{"formula": "thermal atomic layer deposition of Ru on Ru(10-15) using RuCp2 and HCOOH", "case": "doses: 10 Pa for 2 s then 100 Pa for 10 s, with 5 s purges", "xc": "a mean-field microkinetic model on RPBE//rev-vdW-DF2 (worse than guessing on published processes)", "remark": "this model missed its lab check; every site acts as a step edge in the model; the precursor already loosens a ligand as it lands; the model has no sink for the precursor's carbon, so any that stays limits growth; near this end, deposition starts late, within 200 more cycles; near this end, the cycles swing, perhaps falsely, and their mean is taken", "lower bound of the atomic layer deposition temperature window, scanned over 50–400 °C [°C]": 375}